First-principles data

## quadruple perovskite CaCu3Ti4O12, -0.75% (001) biaxial strain
PBE results
total magnetic moment per atom: 0.15 μB/atom

## Fe3SSe2 [P-6m2], [1-100] axis strained uniaxially by -2.4%
PBE results
total magnetic moment per atom: 0.93 μB/atom

## CoCu3 [Cmmm]
WC results
total magnetic moment per atom: 0.32 μB/atom

## AuCo4Al5 [Cm]
SCAN results
total magnetic moment per atom: 0.38 μB/atom

## WMo2ReS8 [P3m1], +2.25% (0001) biaxial strain
PBE+D3(BJ) results
total magnetic moment per atom: 0.04 μB/atom

## La3FeAl2O9 [P4/mmm]
LDA results
total magnetic moment per atom: 0.21 μB/atom

## MoVS4 [P-6m2], +1.5% biaxial strain parallel to (0001), zero out-of-plane strain
LDA (VWN) results
total magnetic moment per atom: 0.00 μB/atom

## V4GaTe8 [F-43m]
LDA (VWN) results
total magnetic moment per atom: 0.47 μB/atom

## CdFe2O4 [I41/amd], under +4.5% shear between [110] and [001]
r2SCAN results
total magnetic moment per atom: 0.00 μB/atom

## Co4V4Si7 [I4/mmm]
PBE results
total magnetic moment per atom: 0.00 μB/atom

## SrCo2P2 [I4/mmm], [001] axis strained uniaxially by +0.8%
PBE results
total magnetic moment per atom: 0.13 μB/atom

## MnVO3 [R-3], at p = 3 GPa
HSEsol results
total magnetic moment per atom: 0.80 μB/atom